Computed values

compound & space group & theory & E$_{form}$ [eV per atom] \\
\hline
Cs$_{18}$CrAs$_{14}$O$_{4}$I$_{10}$ & P1, triclinic & r2SCAN+rVV10 & -1.27 \\
Ti$_{3}$Ru$_{4}$Sb$_{2}$ & R3m, rhombohedral & r2SCAN & -0.68 \\
TiVO$_{4}$(NO$_{3}$) & Pcca, orthorhombic & r2SCAN+rVV10 & -1.95 \\
LaGaO$_{3}$ & P2$_{1}$/m, monoclinic & r2SCAN & -2.92 \\
ZrFeAl$_{4}$ & Cmcm, orthorhombic & r2SCAN & -0.29 \\
LaY$_{2}$H$_{6}$ & P4/mmm, tetragonal & r2SCAN & -0.77 \\
YNiTiS$_{5}$ & P-1, triclinic & r2SCAN+rVV10 & -1.29 \\
Fe$_{2}$ZrO$_{4}$ & I-4, tetragonal & r2SCAN & -2.26 \\
BiNi$_{3}$O$_{6}$ & R3, rhombohedral & r2SCAN+U+rVV10 & -1.07 \\
Ag$_{4}$ZnS$_{3}$ & P2$_{1}$, monoclinic & r2SCAN+rVV10 & -0.28 \\
Ru3Si & P63/mmc & r2SCAN & -0.07 \\
ZnSc3HfNb5N10 & C2221 & r2SCAN & -1.63 \\
Cu$_{5}$AlO$_{4}$ & R3m, rhombohedral & r2SCAN & -1.13 \\
WAl$_{2}$As$_{4}$ & P1, triclinic & r2SCAN+rVV10 & -0.13 \\
V$_{2}$GeN & P6$_{3}$/mmc, hexagonal & r2SCAN & -0.81 \\
TaFeAs$_{2}$ & Pnma, orthorhombic & r2SCAN+rVV10 & -0.14 \\